Computed values

formula & system & theory & remark & binding energy offset of the aluminum 2p3/2 photoemission peak from the substrate's own peak [eV] \\
\hline
bare AlN(10-10) & surface Al atom (bonded to 3 N, and to N of the adsorbate; level with the adsorbate-free surface's top heavy atom) beside intact adsorbed SiH3(NiPr2), coverage 1.08 per nm² & PBEsol ΔSCF on r2SCAN+rVV10 geometries & its lab check passed, but had no case like this; at best metastable, as a reacted form is lower & 0.50 \\